First-principles data

gas-phase dissociation GaCl2(NHtBu)⁻ → GaCl2⁻ + NHtBu by ωB97M-V//ωB97X-D3(BJ) (remark: not checked against measurements) => 0 K dissociation energy 1.51 eV
a free-standing (111) film of 3 cation layers cut from monoclinic (P21/c) HfO2, in-plane lattice relaxed, with areas as cut, bare by r2SCAN+rVV10 (remark: this method missed its lab check) => interlayer relaxation between cation layers 1 and 2 relative to the bulk (numbered from the surface, averaged over both faces) 1.5 %
the reaction PtCl2(CO)2(g) + 2 SiH3CH3(g) → PtSi(s) + SiCl2(g) + 2 CO(g) + 3 H2(g) + 2 CH3(g) by ωB97M(2) with measured sublimation enthalpies and rev-vdW-DF2's formation energy of the solid (remark: the same calculation in ωB97M-V missed its lab check) => Δ_rH(298 K) 3.16 eV
elementary step cyclo[C(C)CHCHC(CC)CHCH]* → cyclo[C(C)CCHC(CC)CHCH]* + H* on the Ru(0001) surface by rev-vdW-DF2 (remark: this method missed its lab check) => barrier height from the adsorbed reactant to the transition state 0.99 eV